With HSE, we obtain for Re substituting for Mo in Ti3MoSi4 [Pmmm] (1 in 4) an energy of substitution of 0.46 eV.

With PET-MAD-S 1.6+D3(BJ) (machine-learned potential), we obtain for a (001)-oriented monoclinic gallium vanadate surface [#12] (6.2 Å film) a surface energy σ of 0.57 J m⁻².